Relaxed structures from a DFT study of interstitial Zr at the Lomer edge dislocation in Si (Fd-3m)

They can include metastable forms and reference structures, such as a clean host or a free molecule. Learned potentials proposed many of the starting structures, and made any amorphous part.

The defect in the dipole's cell (Si560Zr, charge +1, net moment 1 μB), relaxed in r2SCAN:
561
Lattice="19.118 -19.3038 -1.9265 19.1181 19.3038 1.9234 0 0 15.3992" pbc="T T T"
Si 19.21 -17.246 0.001
Si 21.225 -15.862 -0.002
Si 17.417 -15.817 0.007
Si 15.891 -11.683 -0.001
Si 19.63 -11.735 -0.001
Si 23.467 -11.733 -0.002
Si 12.123 -11.562 -0.002
Si 25.446 -10.371 -0.003
Si 10.193 -10.295 -0.002
Si 14.046 -10.297 -0.002
Si 17.78 -10.32 -0.002
Si 21.551 -10.342 -0.002
Si 8.274 -6.475 -0.001
Si 12.112 -6.474 -0.001
Si 15.818 -6.313 -0.001
Si 19.517 -6.197 -0.002
Si 23.375 -6.175 -0.003
Si 27.308 -6.069 -0.002
Si 31.306 -6.062 -0.003
Si 10.193 -5.239 -0.001
Si 6.493 -5.024 -0.001
Si 13.893 -5.024 -0.001
Si 17.567 -4.816 -0.002
Si 21.377 -4.807 -0.002
Si 25.262 -4.749 -0.003
Si 29.301 -4.705 -0.003
Si 33.356 -4.746 -0.003
Zr 29.332 -1.512 -0.003
Si 9.003 -1.245 -0.001
Si 11.384 -1.246 -0.001
Si 5.418 -0.765 0
Si 14.968 -0.764 -0.002
Si 1.555 -0.708 0
Si 18.834 -0.708 -0.002
Si 22.696 -0.671 -0.002
Si 35.93 -0.669 -0.003
Si 26.533 -0.54 -0.002
Si 32.116 -0.526 -0.003
Si 18.864 -18.59 1.925
Si 17.593 -14.471 1.931
Si 21.399 -14.493 1.924
Si 19.541 -13.097 1.926
Si 23.399 -13.134 1.923
Si 15.824 -12.997 1.922
Si 10.193 -9.016 1.924
Si 14.045 -9.014 1.923
Si 17.777 -8.986 1.924
Si 21.545 -8.954 1.924
Si 25.438 -8.942 1.926
Si 29.311 -8.927 1.922
Si 8.263 -7.75 1.924
Si 12.123 -7.749 1.923
Si 15.888 -7.625 1.924
Si 19.62 -7.563 1.923
Si 23.461 -7.57 1.925
Si 27.363 -7.496 1.927
Si 10.193 -3.994 1.924
Si 6.587 -3.724 1.924
Si 13.8 -3.724 1.924
Si 17.374 -3.461 1.923
Si 21.187 -3.438 1.923
Si 25.105 -3.345 1.91
Si 33.516 -3.34 1.909
Si 29.292 -3.225 1.936
Si 8.506 -2.478 1.924
Si 11.88 -2.478 1.924
Si 4.995 -2.097 1.925
Si 15.391 -2.097 1.924
Si 19.178 -2.05 1.924
Si 23.02 -2.019 1.926
Si 35.602 -2.018 1.925
Si 26.949 -1.861 1.924
Si 31.684 -1.843 1.917
Si 7.942 1.896 1.924
Si 12.445 1.896 1.924
Si 3.946 2.024 1.925
Si 16.443 2.024 1.924
Si 20.298 2.057 1.925
Si 24.073 2.125 1.947
Si 34.557 2.131 1.948
Si 27.621 2.442 1.933
Si 31.007 2.444 1.934
Si 10.193 3.113 1.924
Si 6.049 3.346 1.924
Si 14.338 3.345 1.924
Si 18.282 3.441 1.924
Si 22.092 3.482 1.931
Si 25.706 3.713 1.92
Si 32.921 3.716 1.92
Si 29.313 3.962 1.91
Si 8.256 7.484 1.924
Si 12.131 7.484 1.924
Si 16.038 7.571 1.924
Si 19.877 7.568 1.924
Si 23.615 7.62 1.923
Si 27.382 7.741 1.922
Si 10.193 8.926 1.924
Si 14.059 8.933 1.924
Si 17.954 8.96 1.924
Si 21.726 8.983 1.923
Si 25.459 9.005 1.922
Si 23.686 12.99 1.923
Si 16.126 13.131 1.924
Si 19.986 13.106 1.924
Si 18.126 14.498 1.924
Si 21.936 14.487 1.923
Si 19.209 -17.246 3.849
Si 21.223 -15.864 3.848
Si 15.889 -11.683 3.847
Si 23.467 -11.733 3.85
Si 12.121 -11.564 3.847
Si 10.193 -10.296 3.848
Si 14.044 -10.299 3.847
Si 17.779 -10.321 3.848
Si 21.552 -10.341 3.849
Si 8.274 -6.476 3.849
Si 12.112 -6.475 3.849
Si 15.819 -6.314 3.849
Si 19.52 -6.196 3.848
Si 23.386 -6.163 3.845
Si 27.331 -6.038 3.843
Si 31.292 -6.036 3.842
Si 10.193 -5.239 3.849
Si 6.493 -5.025 3.849
Si 13.894 -5.025 3.849
Si 17.569 -4.817 3.848
Si 21.382 -4.805 3.848
Si 25.275 -4.731 3.845
Si 33.348 -4.729 3.844
Si 9.003 -1.245 3.849
Si 11.384 -1.246 3.85
Si 14.968 -0.764 3.849
Si 18.835 -0.708 3.85
Si 7.55 0.546 3.849
Si 12.836 0.546 3.849
Si 16.774 0.671 3.849
Si 20.643 0.713 3.85
Si 10.194 4.574 3.849
Si 6.172 4.743 3.849
Si 14.215 4.743 3.85
Si 18.107 4.81 3.85
Si 25.613 5.016 3.846
Si 33.012 5.018 3.847
Si 29.312 5.218 3.837
Si 8.233 6.038 3.85
Si 12.154 6.038 3.85
Si 16.107 6.17 3.85
Si 23.683 6.306 3.846
Si 27.396 6.463 3.844
Si 31.228 6.464 3.843
Si 17.959 10.349 3.849
Si 21.728 10.318 3.848
Si 25.46 10.289 3.847
Si 19.884 11.74 3.849
Si 23.617 11.678 3.848
Si 22.131 15.842 3.848
Si 18.318 15.867 3.848
Si 20.327 17.253 3.849
Si 17.406 -15.83 3.852
Si 19.631 -11.733 3.85
Si 25.445 -10.371 3.851
Si 29.311 -4.596 3.892
Si 5.418 -0.765 3.85
Si 1.553 -0.708 3.851
Si 22.702 -0.665 3.852
Si 35.923 -0.664 3.85
Si 26.623 -0.523 3.857
Si 32.007 -0.518 3.856
Si 3.613 0.67 3.85
Si 24.499 0.78 3.862
Si 34.129 0.784 3.862
Si 28.124 1.224 3.858
Si 30.503 1.225 3.859
Si 21.915 4.83 3.856
Si 19.966 6.206 3.851
Si 14.066 10.363 3.852
Si 16.043 11.734 3.851
Si 12.14 11.81 3.852
Si 18.859 -18.591 5.773
Si 17.59 -14.474 5.773
Si 21.399 -14.493 5.773
Si 19.54 -13.099 5.773
Si 23.398 -13.134 5.774
Si 15.826 -12.994 5.773
Si 10.193 -9.016 5.774
Si 14.044 -9.016 5.773
Si 17.777 -8.986 5.773
Si 21.549 -8.949 5.772
Si 25.444 -8.93 5.772
Si 29.312 -8.919 5.77
Si 8.263 -7.75 5.774
Si 12.123 -7.75 5.774
Si 15.887 -7.627 5.773
Si 19.62 -7.563 5.773
Si 23.466 -7.563 5.772
Si 27.372 -7.478 5.775
Si 10.193 -3.994 5.774
Si 6.585 -3.724 5.774
Si 13.802 -3.724 5.774
Si 17.38 -3.461 5.773
Si 21.204 -3.436 5.773
Si 25.149 -3.339 5.773
Si 33.475 -3.338 5.773
Si 29.313 -3.08 5.777
Si 8.505 -2.478 5.774
Si 11.881 -2.479 5.774
Si 4.991 -2.098 5.775
Si 15.395 -2.098 5.773
Si 19.188 -2.052 5.774
Si 23.043 -2.018 5.774
Si 35.581 -2.017 5.773
Si 27.038 -1.888 5.77
Si 31.587 -1.886 5.769
Si 7.942 1.897 5.774
Si 12.445 1.897 5.774
Si 3.945 2.024 5.775
Si 16.443 2.024 5.774
Si 20.298 2.058 5.774
Si 24.084 2.112 5.78
Si 34.542 2.115 5.78
Si 27.621 2.473 5.774
Si 31.004 2.474 5.775
Si 10.193 3.113 5.774
Si 6.049 3.345 5.774
Si 14.338 3.345 5.775
Si 18.283 3.44 5.774
Si 22.101 3.471 5.777
Si 25.698 3.718 5.773
Si 32.927 3.719 5.773
Si 29.312 3.984 5.77
Si 8.257 7.486 5.775
Si 12.13 7.486 5.775
Si 16.038 7.571 5.776
Si 19.875 7.57 5.775
Si 23.616 7.619 5.771
Si 27.384 7.738 5.77
Si 10.194 8.93 5.775
Si 14.059 8.933 5.777
Si 17.953 8.962 5.775
Si 21.727 8.982 5.772
Si 25.461 9.004 5.771
Si 23.685 12.99 5.773
Si 16.118 13.141 5.772
Si 19.984 13.107 5.774
Si 18.122 14.499 5.774
Si 21.935 14.486 5.773
Si 19.208 -17.246 7.696
Si 21.223 -15.865 7.697
Si 17.406 -15.831 7.693
Si 15.89 -11.683 7.699
Si 19.633 -11.731 7.696
Si 23.469 -11.729 7.697
Si 12.121 -11.565 7.7
Si 25.448 -10.365 7.697
Si 10.193 -10.296 7.699
Si 14.044 -10.299 7.7
Si 17.779 -10.321 7.699
Si 21.554 -10.338 7.696
Si 8.274 -6.476 7.699
Si 12.112 -6.475 7.698
Si 15.82 -6.313 7.698
Si 19.522 -6.196 7.697
Si 23.389 -6.164 7.697
Si 27.346 -6.024 7.697
Si 31.278 -6.024 7.697
Si 10.193 -5.24 7.699
Si 6.492 -5.025 7.699
Si 13.894 -5.025 7.698
Si 17.571 -4.817 7.697
Si 21.386 -4.806 7.697
Si 25.28 -4.737 7.697
Si 33.344 -4.736 7.697
Si 29.312 -4.558 7.697
Si 9.003 -1.246 7.698
Si 11.384 -1.246 7.699
Si 5.416 -0.765 7.699
Si 14.97 -0.764 7.698
Si 1.549 -0.708 7.699
Si 18.839 -0.708 7.698
Si 22.71 -0.664 7.698
Si 35.915 -0.663 7.696
Si 26.649 -0.536 7.697
Si 31.977 -0.535 7.697
Si 7.549 0.546 7.699
Si 12.837 0.546 7.699
Si 3.611 0.669 7.699
Si 16.776 0.67 7.698
Si 20.647 0.713 7.698
Si 24.514 0.773 7.698
Si 34.112 0.775 7.696
Si 28.121 1.239 7.697
Si 30.504 1.239 7.697
Si 10.194 4.575 7.699
Si 6.173 4.744 7.699
Si 14.215 4.744 7.699
Si 18.107 4.81 7.699
Si 21.916 4.828 7.698
Si 25.608 5.02 7.697
Si 33.016 5.022 7.697
Si 29.312 5.23 7.697
Si 8.233 6.039 7.7
Si 12.154 6.039 7.699
Si 16.107 6.17 7.7
Si 19.967 6.204 7.699
Si 23.68 6.308 7.698
Si 27.393 6.467 7.697
Si 31.231 6.467 7.697
Si 21.728 10.317 7.698
Si 25.461 10.287 7.698
Si 14.061 10.375 7.698
Si 17.956 10.353 7.698
Si 16.04 11.741 7.698
Si 19.884 11.74 7.698
Si 23.618 11.676 7.697
Si 12.133 11.827 7.701
Si 22.124 15.842 7.698
Si 18.302 15.869 7.699
Si 20.317 17.252 7.698
Si 18.864 -18.59 9.621
Si 17.593 -14.471 9.614
Si 21.399 -14.493 9.62
Si 19.541 -13.096 9.618
Si 23.398 -13.134 9.62
Si 15.824 -12.997 9.624
Si 10.193 -9.015 9.624
Si 14.046 -9.013 9.623
Si 17.778 -8.985 9.623
Si 21.548 -8.951 9.622
Si 25.444 -8.93 9.622
Si 29.312 -8.919 9.624
Si 8.263 -7.75 9.624
Si 12.123 -7.749 9.624
Si 15.889 -7.625 9.623
Si 19.621 -7.562 9.622
Si 23.465 -7.564 9.622
Si 27.372 -7.478 9.619
Si 10.193 -3.994 9.623
Si 6.585 -3.724 9.623
Si 13.802 -3.724 9.623
Si 17.38 -3.461 9.622
Si 21.204 -3.436 9.621
Si 25.149 -3.338 9.621
Si 33.475 -3.338 9.622
Si 29.313 -3.08 9.617
Si 8.505 -2.478 9.623
Si 11.881 -2.479 9.623
Si 4.991 -2.098 9.624
Si 15.395 -2.097 9.622
Si 19.188 -2.052 9.622
Si 23.042 -2.018 9.621
Si 35.581 -2.017 9.62
Si 27.038 -1.887 9.624
Si 31.587 -1.886 9.625
Si 7.942 1.896 9.623
Si 12.445 1.896 9.623
Si 3.945 2.023 9.623
Si 16.443 2.024 9.622
Si 20.299 2.057 9.622
Si 24.084 2.112 9.615
Si 34.541 2.115 9.613
Si 27.621 2.472 9.62
Si 31.004 2.473 9.62
Si 10.193 3.113 9.623
Si 6.049 3.345 9.623
Si 14.338 3.345 9.623
Si 18.283 3.439 9.623
Si 22.101 3.471 9.619
Si 25.698 3.717 9.622
Si 32.926 3.719 9.621
Si 29.312 3.984 9.624
Si 8.258 7.489 9.623
Si 12.13 7.489 9.623
Si 16.036 7.574 9.623
Si 19.874 7.571 9.622
Si 23.616 7.619 9.624
Si 27.384 7.739 9.624
Si 10.194 8.934 9.623
Si 14.057 8.94 9.623
Si 17.952 8.964 9.623
Si 21.726 8.982 9.623
Si 25.46 9.004 9.624
Si 23.685 12.99 9.622
Si 16.117 13.14 9.624
Si 19.982 13.108 9.623
Si 18.119 14.498 9.623
Si 21.934 14.486 9.623
Si 19.21 -17.246 11.545
Si 21.224 -15.863 11.546
Si 17.417 -15.817 11.539
Si 15.891 -11.683 11.548
Si 19.629 -11.735 11.546
Si 23.466 -11.733 11.544
Si 12.123 -11.562 11.549
Si 25.445 -10.371 11.543
Si 10.193 -10.295 11.549
Si 14.046 -10.297 11.548
Si 17.78 -10.321 11.547
Si 21.551 -10.343 11.546
Si 8.274 -6.475 11.549
Si 12.112 -6.474 11.548
Si 15.82 -6.313 11.548
Si 19.521 -6.196 11.547
Si 23.386 -6.164 11.548
Si 10.193 -5.239 11.548
Si 6.492 -5.024 11.548
Si 13.894 -5.024 11.548
Si 17.57 -4.816 11.547
Si 21.383 -4.805 11.547
Si 25.274 -4.731 11.549
Si 29.31 -4.596 11.503
Si 9.003 -1.245 11.548
Si 11.384 -1.246 11.548
Si 5.418 -0.765 11.548
Si 14.969 -0.764 11.547
Si 1.553 -0.708 11.547
Si 18.835 -0.708 11.546
Si 22.703 -0.666 11.544
Si 35.923 -0.664 11.543
Si 26.622 -0.523 11.538
Si 32.006 -0.518 11.538
Si 7.55 0.546 11.548
Si 12.837 0.546 11.548
Si 3.613 0.67 11.548
Si 16.774 0.671 11.547
Si 20.643 0.713 11.546
Si 24.499 0.78 11.533
Si 34.129 0.783 11.531
Si 28.124 1.223 11.535
Si 30.503 1.225 11.535
Si 10.194 4.575 11.547
Si 6.173 4.744 11.547
Si 14.215 4.743 11.548
Si 18.107 4.81 11.546
Si 21.915 4.83 11.54
Si 25.613 5.016 11.548
Si 33.012 5.018 11.547
Si 8.233 6.039 11.547
Si 12.154 6.039 11.547
Si 16.107 6.17 11.547
Si 19.966 6.206 11.545
Si 23.683 6.305 11.549
Si 31.228 6.464 11.55
Si 21.727 10.318 11.547
Si 25.459 10.289 11.548
Si 14.061 10.375 11.549
Si 17.957 10.352 11.549
Si 16.04 11.74 11.549
Si 19.883 11.741 11.548
Si 23.616 11.678 11.547
Si 12.133 11.827 11.546
Si 22.124 15.842 11.547
Si 18.301 15.869 11.547
Si 20.317 17.252 11.547
Si 27.331 -6.038 11.55
Si 31.291 -6.036 11.552
Si 33.348 -4.729 11.551
Si 29.312 5.218 11.557
Si 27.396 6.463 11.551
Si 24.073 2.125 13.449
Si 34.556 2.131 13.445
Si 18.867 -18.585 13.473
Si 17.589 -14.475 13.472
Si 21.398 -14.494 13.472
Si 19.539 -13.099 13.472
Si 23.398 -13.134 13.471
Si 15.825 -12.995 13.473
Si 10.193 -9.014 13.473
Si 14.046 -9.013 13.473
Si 17.777 -8.986 13.472
Si 21.545 -8.955 13.471
Si 25.438 -8.942 13.468
Si 29.311 -8.927 13.472
Si 8.263 -7.749 13.473
Si 12.124 -7.748 13.473
Si 15.888 -7.625 13.473
Si 19.62 -7.563 13.471
Si 23.461 -7.571 13.469
Si 27.363 -7.496 13.467
Si 10.193 -3.994 13.473
Si 6.587 -3.724 13.473
Si 13.8 -3.724 13.473
Si 17.374 -3.461 13.472
Si 21.187 -3.438 13.472
Si 25.104 -3.345 13.484
Si 33.515 -3.34 13.485
Si 29.292 -3.225 13.458
Si 8.506 -2.478 13.473
Si 11.88 -2.478 13.473
Si 4.995 -2.097 13.474
Si 15.391 -2.097 13.472
Si 19.178 -2.05 13.472
Si 23.021 -2.02 13.47
Si 35.602 -2.018 13.468
Si 26.948 -1.86 13.47
Si 31.683 -1.844 13.477
Si 7.942 1.896 13.473
Si 12.445 1.896 13.473
Si 3.946 2.024 13.473
Si 16.443 2.024 13.472
Si 20.297 2.057 13.47
Si 27.621 2.442 13.46
Si 31.007 2.444 13.46
Si 10.193 3.114 13.473
Si 6.049 3.346 13.472
Si 14.338 3.345 13.473
Si 18.282 3.441 13.472
Si 22.093 3.482 13.465
Si 25.705 3.712 13.475
Si 32.921 3.716 13.473
Si 29.313 3.962 13.484
Si 8.257 7.486 13.472
Si 12.131 7.486 13.473
Si 16.038 7.57 13.471
Si 19.877 7.568 13.472
Si 23.615 7.62 13.472
Si 27.382 7.741 13.473
Si 10.193 8.93 13.472
Si 14.059 8.933 13.47
Si 17.954 8.96 13.472
Si 21.726 8.983 13.472
Si 25.459 9.005 13.473
Si 23.685 12.991 13.472
Si 16.118 13.141 13.476
Si 19.983 13.108 13.473
Si 18.122 14.499 13.473
Si 21.934 14.487 13.472
Si 7.55 0.547 15.398
Si 12.837 0.547 15.398
Si 3.614 0.672 15.399
Si 16.774 0.672 15.398
Si 20.64 0.718 15.397
Si 24.444 0.837 15.398
Si 34.192 0.849 15.396
Si 28.111 1.206 15.396
Si 30.524 1.208 15.397
Si 10.194 4.574 15.398
Si 6.172 4.743 15.398
Si 14.216 4.742 15.398
Si 18.108 4.81 15.398
Si 21.919 4.826 15.398
Si 25.61 5.016 15.397
Si 33.015 5.018 15.396
Si 29.312 5.223 15.397
Si 8.233 6.038 15.398
Si 12.154 6.038 15.398
Si 16.107 6.17 15.398
Si 19.968 6.203 15.398
Si 23.681 6.307 15.397
Si 27.394 6.464 15.397
Si 31.231 6.465 15.396
Si 17.96 10.349 15.397
Si 21.728 10.318 15.397
Si 25.459 10.29 15.397
Si 14.066 10.363 15.395
Si 16.043 11.734 15.397
Si 19.884 11.741 15.397
Si 23.617 11.679 15.397
Si 12.14 11.81 15.395
Si 22.13 15.842 15.398
Si 18.318 15.867 15.398
Si 20.327 17.254 15.397
